Simulation summary

| Formula | Space group | System | lab value | Method | Remark | Result |
|---|---|---|---|---|---|---|
| V3NbTa | Cm, monoclinic | pressure: 12 GPa | - | DFT (r2SCAN) | - | lattice constant a 9.696 Å; lattice constant b 3.063 Å; lattice constant c 6.723 Å; density 9.839 g/cm³; mean distance to the nearest neighbour 2.565 Å; shortest distance from Nb to its first shell of neighbours 2.605 Å |
| GaMg2Ag | R3m, rhombohedral | - | - | PET-MAD-S 1.6 (machine-learned potential) | - | bulk modulus 55 GPa |
| Sc3AsS2 | P-3m1, trigonal | - | - | DFT-LDA | - | formation energy -1.92 eV/atom |
| MgCd2O3 | P-3m1 | -1.5% biaxial strain in the (0001) plane | - | M08-HX | - | calculated band gap 5.37 eV |
| NiPt2Si6 | P-3m1, trigonal | - | - | DFT (PBEsol) | - | formation energy -0.47 eV/atom |
| HgGaSTe | P-3m1 | - | - | HSE06+D3(BJ) | - | formation energy -0.36 eV/atom |
| PdRuLa2 | P4/mmm, tetragonal | - | - | hybrid DFT (HSE06) | - | density of states within about 0.2 eV of the Fermi level 0.253 states/eV per atom |
| PbPtMg2Sr | I4mm, tetragonal | - | - | DFT (PBEsol) | - | density of states within about 0.2 eV of the Fermi level 0.600 states/eV per atom; elastic constant C11 47.38 GPa; elastic constant C12 52.75 GPa; elastic constant C13 48.72 GPa; elastic constant C33 70.50 GPa; elastic constant C44 22.95 GPa |
| wurtzite CdS | - | uniaxial ε_[0001] = +2%, ε⊥ = 0 | unstrained CdS (P63mc): band gap = 2.4 eV (bulk) | hybrid DFT (HSE06) | - | calculated smallest direct gap 2.131 eV |
| ZnNaCs2F6 | Fm-3m, cubic | - | - | vdW-DF-C09 | without LO-TO splitting | highest zone-center phonon frequency 374 cm-1 |
| Co2Cr | Immm, orthorhombic | - | - | PET-OMat-S (machine-learned potential) | without LO-TO splitting | highest zone-center phonon frequency 258 cm-1 |
| Sc2Y2CSb2 | I4/mmm, tetragonal | - | - | DFT (r2SCAN) | - | density of states within about 0.2 eV of the Fermi level 0.904 states/eV per atom |
| CaPb2SnTe4 | P4/mmm | -1.2% biaxial strain in the (001) plane | - | DFT (PBEsol) | - | lowest optical phonon at the zone centre (negative if imaginary) 24.14 cm⁻¹ |
| RhLaAs | I4_1md, tetragonal | - | - | SCAN+rVV10 | - | density of states within about 0.2 eV of the Fermi level 0.528 states/eV per atom |
| Mn5Mo | C2/m, monoclinic | - | - | DFT (PBEsol) | - | longitudinal speed of sound in a polycrystal 6.446 km/s; transverse speed of sound in a polycrystal 3.105 km/s; elastic Debye temperature 461.0 K |
| CuCo3Ca2 | R-3m, rhombohedral | - | - | DFT (PBEsol) | - | lowest optical phonon at the zone centre (negative if imaginary) 129.7 cm⁻¹ |